First-principles data

compound, space group, system, functional, "line resistivity at 8 nm linewidth and 300 K (square cross-section, r2SCAN with any spin-orbit coupling correction) [μΩ-cm]"
Y2AlGe2, "P4/mbm, No. 127", spin-orbit: if heavy, r²SCAN, 61.0
YBeSi, "P-6m2, No. 187", spin-orbit: if heavy, r²SCAN, 29.2